Simulation summary

crystal; symmetry; system; functional; ionization potential [eV]; measured
cadmium sulphide (112̄0) surface; P6₃/mmc; 15.3-Å-thick slab; r2SCAN+D3(BJ); 6.27; CdS (P63mc): ionisation energy = 7.21 eV